Calculated properties

Crystal & Space group & Theory & Remark & Heat of formation [eV per atom] \\
\hline
Co1 Cu1 Pd1 Pt1 & F-43m & AM05 & doubtful: it includes the strain energy of another functional's geometry & 0.02 \\